Calculated properties

N_O in amorphous In-Ga-Zn-O (In:Ga:Zn = 5:1:3) (at an O site originally bonded to Zn at 2.06 Å, In at 2.09 Å, In at 2.12 Å, In at 2.46 Å) was studied in HSE06 (relaxed in HSE06) (remark: a learned potential made the glass; not checked against measurements, and a related check on crystals missed; one site in one model), where its U_eff equals 0.33 eV.
Within HISS, H_i near the SiO2/Si-strained Si0.75Ge0.25(001) interface (1.9 Å into the amorphous SiO2 from interface 2, bonded to 1 O at charge +1, bonded to 1 Si at charge -1) (remark: one site in one model; a lower state of another sort isn't counted; the H stays a proton, with its electrons on the stack's own atoms; its depth differs with its charge; the same calculation in HSE06 missed its lab check) is found to have an effective electron correlation energy, U_eff, of the defect in charge state 0 of -0.23 eV.
Within DFT-HSE06, H_i near the interfaces of the HfO2/SiO2/Si(110) stack (2.7 Å into the amorphous SiO2 from interface 4, the lower (110) face of Si against SiO2, bonded to 1 O at charge +1, bonded to 1 H at charge -1) (remark: one site in one model; the defect moves or rebonds away from this site; its depth differs with its charge; this method missed its lab check) is found to have an effective electron correlation energy, U_eff, of the defect in charge state 0 of -0.05 eV.
N on O's site in amorphous In-Ga-Zn oxide (In:Ga:Zn = 2:3:1) (at an O site originally bonded to Ga at 1.83 Å, In at 2.01 Å, In at 2.33 Å) was studied in DFT-HSE06 (remark: a learned potential made the glass; not checked against measurements, and a related check on crystals missed; a single hole may be bound too weakly; one site in one model), where its U_eff equals 0.29 eV.